{"compound": "ScZr7Co16In8", "space_group": "R3m", "method": "r2SCAN", "mass density [g/cc]": 8.40, "energy relative to the most stable decomposition products [meV/atom]": 105, "cohesive energy per atom [eV/atom]": 4.53, "electronic density of states at the Fermi level N(E_F) [per eV per atom]": 0.36}
{"compound": "Cs4PbMnSe4", "space_group": "I222", "method": "PBE", "mass density [g/cc]": 4.45, "cohesive energy per atom [eV/atom]": 2.94}
{"compound": "BaThAs2", "space_group": "R-3m", "method": "r²SCAN+rVV10", "mass density [g/cc]": 6.81, "energy relative to the most stable decomposition products [meV/atom]": -86, "cohesive energy per atom [eV/atom]": 5.26}
{"compound": "ZrSeS", "space_group": "P21/m", "method": "r²SCAN+rVV10", "mass density [g/cc]": 4.59, "energy relative to the most stable decomposition products [meV/atom]": 2, "cohesive energy per atom [eV/atom]": 5.60}
{"compound": "Li3AgGe", "space_group": "P63mc", "method": "r²SCAN+rVV10", "mass density [g/cc]": 4.25, "energy relative to the most stable decomposition products [meV/atom]": 50, "cohesive energy per atom [eV/atom]": 2.68, "electronic density of states at the Fermi level N(E_F) [per eV per atom]": 0.25}
{"compound": "Na3Ru4Ge4", "space_group": "I-43m", "method": "r2SCAN", "mass density [g/cc]": 5.96, "energy relative to the most stable decomposition products [meV/atom]": 49, "cohesive energy per atom [eV/atom]": 4.14, "electronic density of states at the Fermi level N(E_F) [per eV per atom]": 0.73}
{"compound": "Nb7N12", "space_group": "P-6", "method": "r2SCAN", "mass density [g/cc]": 7.43, "energy relative to the most stable decomposition products [meV/atom]": 203, "cohesive energy per atom [eV/atom]": 6.25, "electronic density of states at the Fermi level N(E_F) [per eV per atom]": 0.22}
{"compound": "V4Zn5", "space_group": "I4/mmm", "method": "r2SCAN", "mass density [g/cc]": 7.13, "cohesive energy per atom [eV/atom]": 2.98, "electronic density of states at the Fermi level N(E_F) [per eV per atom]": 0.55}